Formula & Space group & Case & observed & Method & Remark & Result \\
\hline
In₄SeS₃ & P3̄m1 & P-3m1 order with 0% unlike pairs & - & revPBE+D3(BJ) & doubtful: it includes the strain energy of another functional's geometry & energy relative to the P3m1 ordering -0.411 meV atom⁻¹ \\
HfZrC2 & P4/mmm & - & - & DFT-PBE & - & c33 485.0 GPa; c44 161.4 GPa; isotropically averaged Drude plasma energy 3.178 eV; Drude ħω_p (ab-plane component) 3.148 eV; unscreened plasma frequency along c 3.237 eV; direction-averaged ρλ 30.77 10⁻¹⁶ Ω m² \\
laffittite (HgAgAsS₃) & - & - & - & DFT-PBE & - & harmonic mean of the directional hole effective masses 1.147 mₑ \\
CuSbI₄ & P2/m & - & - & vdW-DF2 & - & volume 38 Å³/atom \\
cubic SrF₂ & - & at 2 GPa & SrF2 (fluorite, Fm-3m) at ambient pressure: static permittivity = 6.5 (298 K) & PBE+D4 & - & static dielectric constant κ 7 \\
AlCuRu & F4̄3m & +3% biaxial strain in the (111) plane & - & RPBE & - & total energy per atom referenced to zero strain 5.876 meV atom⁻¹ \\
Zn₂CdMg₂O₅ & R3m & -3% uniaxial strain along [0001] & - & DFT (r2SCAN) & - & mean transverse normal strain 0.918 % \\
Hf3Bi2S3 & P-62m & - & - & MACE-MPA-0 (machine-learned potential) & - & volume 24 Å³/atom \\
BaCaRuO4 & I4mm & - & - & DFT-PBE & - & volume 14 Å³/atom \\
Mo₆SbS₈ & R3̄ & +1.5% biaxial strain in the (0001) plane & - & DFT (r2SCAN) & - & density of electronic states g(E) within roughly 0.4 eV on either side of the Fermi level 0.384 states/eV per atom; total energy per atom referenced to zero strain 3.351 meV atom⁻¹; average in-plane stress (σxx + σyy)/2 (tensile > 0) 1.846 GPa \\
AlIn₂AsSb₂ & P3m1 & - & - & PET-OMat-S (machine-learned potential) & - & c44 19.17 GPa \\
MoB4 & Immm & - & - & DFT-PBEsol & - & volume 8 Å³/atom \\
Ni₃PtGeSi₃ & Pm & +3% shear strain between [010] and [100] & - & DFT-PBE & - & density of electronic states g(E) within roughly 0.2 eV on either side of the Fermi level 0.337 states/eV per atom; total energy per atom referenced to zero strain 3.960 meV atom⁻¹; τ 3.083 GPa \\
ZrGeO4 & P-4m2 & - & - & DFT (LDA) & - & calculated bandgap 0.9 eV \\
AgCo & P3m1 & no spin & - & rSCAN & doubtful: it includes the strain energy of another functional's geometry & ΔE vs. the FM-initialized calculation 613.8 meV per Co atom \\
In₄Se₃S & P3̄m1 & P-3m1 order with 17% unlike pairs & - & PBE+D3(BJ) & - & D_calc 5.317 g/cm3; average nearest-neighbor distance 2.623 Å; cell parameter a 3.983 Å; c lattice constant 33.11 Å \\